First-principles data

* HgCd₃Mg₂Te₆ (P3m1): PBEsol Debye temperature ΘD from the average sound velocity 159.9 K
* PdHf₃ (P4/mmm): PBEsol Debye temperature ΘD from the average sound velocity 245.7 K
* AuMgBi (R-3m): r²SCAN Debye temperature ΘD from the average sound velocity 142.7 K
* GdSeF (P4/nmm): PBEsol Debye temperature ΘD from the average sound velocity 322.6 K